Simulation summary

compound; space group; case; theory; result
rhombohedral AgLiCl2; R-3m; (10-10) face, film thickness 6.4 Å; LDA; E_vac − E_CBM 5.0 eV
monoclinic Mn3CoB4; Pm; -; PBEsol; total magnetic moment per atom 0.7 Bohr magnetons per atom